{"compound": "reaction Ru(CH3C(O)CHC(CH2)O)(acac)(CO)2* → Ru(acac)(CO)2* + CH3C(O)CHC(CH2)O* on Ru(0001) precovered with 15.7 Si per nm²", "system": "1.59 nm² cell, acac: acetylacetonate", "method": "RPBE//rev-vdW-DF2", "remark": "the search may have missed a lower arrangement of the layer; the barrier may be far too high, as the top wasn't joined to the reactant; no saddle, as the path falls straight to the products; further bonds break past the saddle", "maximum energy along the proposed path relative to the separately adsorbed products [eV]": 3.27}